Calculated properties

formula & space group & case & theory & remark & result \\
\hline
ordered Hf0.5Ti0.5S1.5Se0.5 & Pm & +1.5% (100) biaxial strain & rev-vdW-DF2 & - & energy relative to the unstrained cell 4.132 meV/atom; mean in-plane stress, positive in tension 2.227 GPa \\
La4Ti3O12 & R-3 & (11-20) biaxial strain, ε∥ = -3%, ε⊥ = 0 & DFT-PBEsol & doubtful: two programs disagree under PBEsol & energy relative to the unstrained cell 28.83 meV/atom \\
ordered CaHf0.5Ti0.5O3 & I4/m & +0.8% uniaxial strain parallel to [100] & DFT-r2SCAN & - & energy relative to the unstrained cell 0.474 meV/atom; uniaxial stress, positive in tension 1.790 GPa \\
YGa3 & Pm-3m & -2% biaxial strain in the (001) plane & PET-MAD-S 1.6 (machine-learned potential) & - & energy relative to the unstrained cell 7.030 meV/atom; mean in-plane stress, positive in tension -3.054 GPa \\